DFT results

Compound	Space group	Case	Functional	Remark	Result
(0001) surface of β-Si3N4 bearing 6.0 NH2 and 6.0 NH per square nanometer	-	gain peak (mostly the N-H stretch of hydrogen-bonded NH2 bonded to two Si; the lower in wavenumber of 2 such) in the infrared difference spectrum (after less before, reacting groups only, field normal to the surface, 20 cm-1 line width) of the step N-MoF5* + N2H4 → N-MoF4(NHNH2)* + HF (earlier: MoF6 binds at N-H and loses F as HF; one surface proton had also moved), supercell cross-section 1.5 nm²	r2SCAN+rVV10	not checked against measurements; the product may have lower forms	gain in integrated IR intensity per cell, taken as that of one line of matching height 100 km/mol
Hf2Pt3	I4/mmm, no. 139	r²SCAN geometry	HSE06 + Boltzmann transport with a constant mean free path	the same calculation in r2SCAN missed its lab check; the lattice has imaginary phonons at 295 K in one or more functionals	apparent carrier conc. n_Hall at 295 K (from magnitude of avg. RH) 5.65 ×10²² cm⁻³; Hall mobility per nm of mean free path at 295 K 0.816 cm2/V·s
Ag_n cluster (n = 5) on a 4H-SiC(0001) slab with all top Si atoms singly H-terminated	-	lowest-energy flat-lying configuration	r2SCAN+rVV10	the flat form isn't level	smallest Ag-Ag separation within the cluster 2.65 Å; d_min(H_surf) 2.10 Å; cluster net charge from Bader analysis 0.05 e; Σm_Hirshfeld over the cluster atoms (spin only) 0.8 μB; adhesion energy relative to the free cluster frozen in its supported geometry (positive = bound) 0.94 eV
Si(100)-(2×1), with one OH and one H on each dimer, and every OH on the same side of the row	-	bis(ethylcyclopentadienyl)ruthenium adsorbed on a full inhibitor layer of (dimethylamino)trimethylsilane (bound by SiMe3(NMe2) + H* → SiC3H9* + C2H7N; 3.4 per nm²), less one molecule per cell,, 1.18 nm² cell	rev-vdW-DF2//r2SCAN+rVV10	not checked against measurements	adsorption energy of the intact molecule, negative when bound -0.88 eV
amorphous InGaZnO_x (In/Ga/Zn molar ratio 2/1/2)	-	O atom (neighbours Ga at 1.85 Å (which has 4 O), Zn at 1.94 Å (4 O), In at 2.31 Å (7 O), In at 2.48 Å (6 O); 2.56 Å from the defect) at interstitial H (charge 0; as H on metal; nearest metals Zn at 1.7 Å, Zn at 2.8 Å, Ga at 2.9 Å, In at 3.2 Å and In at 3.3 Å)	DFT-r2SCAN	a learned potential made the glass; the structure isn't a minimum in HSE06; this form is never the stable one in HSE06	integrated s spin density within the atom's PAW sphere 0.004 electrons; spin-up minus spin-down p occupancy of the atom's PAW sphere 0.092 electrons
decomposition CH2* → CH* + H* over Si-terminated PtSi(011), indexed with b < a < c	-	-	harmonic transition-state theory on rev-vdW-DF2	this method missed its lab check on barriers	decadic logarithm of the forward rate coefficient in s⁻¹ at 200 °C -4.7; decadic logarithm of the forward rate coefficient in s⁻¹ at 300 °C -1.5; decadic logarithm of the forward rate coefficient in s⁻¹ at 400 °C 0.7
first intermediate in the aqueous cleavage of the Si-Si bond of Si(GeH3)(SiH3)(OH)-SiH3 (a cluster model of SiGe) by HF2⁻	-	3 further explicit waters, etchant at 1 mol/L, associative path; at this point: adduct	ωB97M-V/SMD//B3LYP-D4	-	Wiberg bond index of the Si–Si bond to the leaving group 0.93; IAO-derived charge of the silicon center 0.82 e; intrinsic atomic orbital (IAO) charge of the departing silicon 0.31 e; Si-F WBO (newly formed bond) 0.36
hydrogenated amorphous silicon nitride (SiN:H) with 20% H (modelled as Si44N62H26)	-	reaction Si-N + H2S → Si-SH + H-N of one molecule with one Si-N bond, at one 1.79 Å bond picked for a low transition state, with the attacked Si bonded to 1 H and 3 N, and the leaving N to 1 H and 2 Si at angles of 119° and 126° to the bond	r2SCAN+rVV10	barely checked against measurements; the glass is a bond-switching model; probably about 0.2 eV too low, to judge by coupled cluster on molecules	barrier height from the molecule's lowest-energy configuration adjacent to the bond 0.42 eV
clean TiC(100) surface with an adsorbed Mo_5 cluster	-	lowest-energy geometry found, no chemical reaction with the support	DFT-PBEsol	the same calculation in r2SCAN+rVV10 missed its lab check; rests on an intact structure that is metastable against reacting with the surface	reaction energy for dissociation into adsorbed fragments of 3 and 2 atoms 2.38 eV
Zn-Si co-doped h-BN-like GaN (4.17% Zn, 4.17% Si of cation sites), constrained to be planar	-	no applied stress, one SQS realization with cell contents Ga44Zn2Si2N48	HSE06 on r2SCAN+rVV10 geometries	not checked against measurements	valence band offset relative to the wurtzite phase (anion-aligned) 0.36 eV; ΔCBM vs. wurtzite, anion alignment -0.05 eV
ligand substitution [Sr(H2O)9]²⁺ + C2H3O2⁻ ⇄ [Sr(C2H3O2)(H2O)8]⁺ + H2O in aqueous medium	-	ligand, in any protonation state: acetate	ωB97M-V/C-PCM//B3LYP-D4 with no outer waters	the same calculation in ωB97M-V/SMD missed its lab check	binding constant expressed as log10 K at 25 °C 6.1
a shorted capacitor of tetragonal (P4mm) BaTiO3 (001) between Ag(001) electrodes	-	17 cation planes thick, ending in BaO, fcc Ag strained to fit the film, abrupt single-domain model	r2SCAN+rVV10	not checked against measurements	OOP polarization at E = 0 for the atomic configuration at the center of the film 23.2 μC/cm2; out-of-plane strain εzz in the middle of the film (vs. bulk at the same in-plane lattice constants) -0.9 %; average out-of-plane polar off-centering of cations relative to anions in the bulk 0.14 Å
Mg-substituted rutile TiO2 (8-f.u. supercell, 1 Mg_Ti, 1 oxygen vacancy)	-	lowest-energy configuration found, (101) film epitaxially strained to RuO2, space group P1, ideal rutile axes, single domain at 0 K and constant strain	DFT (LDA)	the same calculation in r2SCAN+rVV10 missed its lab check; for one orientation of the dopants; r2SCAN+rVV10 missed a lab check of how strain shifts anatase's soft mode; undoped rutile TiO2 comes out much too soft	through-thickness polarization induced by a 1 MV/cm field (polarity with the stronger response) 6.16 μC/cm2; capacitive energy density at 1 MV/cm (E ⊥ film plane, softer bias direction) 3.07 J/cm³
gas-phase reaction NiCl2(NCMe) → NiCl2 + MeCN	-	NCMe: acetonitrile	r2SCAN-D4//PBE0-D3(BJ)	this method missed its lab check	enthalpy of bond dissociation at 298 K 91.3 kJ/mol
pristine molybdenum (110) substrate	-	N atom (bonded to 2 C and Ti) of intact adsorbed Ti(NMe2)4, adsorbed at a surface density of 0.89 × 10¹⁴ per cm²	RPBE ΔSCF on r2SCAN+rVV10 geometries	not checked against measurements; the hole is probably overscreened in this small cell; a charge-transfer final state, so the main line may lie higher	Fermi-referenced N 1s BE plus the adsorbate-free surface's work function, minus the 1s BE of nitrogen bonded to 2 C and Ti in gas-phase TDMAT -0.33 eV
gaseous PdOCl	-	name: chlorooxopalladium	ωB97M-V//ωB97X-D3(BJ)	-	ground state multiplicity M 4